Simulation summary

According to RPBE//rev-vdW-DF2, H2* → 2 H* on acac-precovered Mo(110) (1.7 acac/nm²) (1.75 nm² cell, acac: acetylacetonate) (remark: the search may have missed a lower arrangement of the layer) has an activation barrier from the adsorbed reactant of 0.08 eV, a reverse activation barrier from the separately adsorbed products of 1.27 eV and an energy of the transition state relative to the gas-phase reactant of -0.09 eV.
At the rev-vdW-DF2 level, N2H4* dissociation to NH2NH* and H* on the Rh(211) surface at a Cp precoverage of 1.7 nm⁻² (slab cell with a surface area of 1.78 nm²) (remark: this method missed its lab check on clean surfaces' barriers; the search may have missed a lower arrangement of the layer) shows an activation barrier from the adsorbed reactant of 0.64 eV and a reverse activation barrier from the separately adsorbed products of 1.12 eV.
At the rev-vdW-DF2 level, the elementary step cyclo[CH(CH2CH3)CH2CH2CH2CH2]* → cyclo[C(CH2CH3)CH2CH2CH2CH2]* + H* on the Ir(100) surface (remark: this method missed its lab check) shows an activation barrier from the adsorbed reactant of 0.66 eV and an energy of the transition state relative to the gas-phase reactant of -0.26 eV.
At the RPBE//rev-vdW-DF2 level, the reaction CF* → C* + F* on Ru(0001) precovered with 3.9 CN per nm² (slab cell with a surface area of 1.02 nm²) shows an activation barrier from the adsorbed reactant of 1.34 eV, a reverse activation barrier from the separately adsorbed products of 1.01 eV and an energy of the transition state less that on the clean surface, both relative to the gas of 0.58 eV.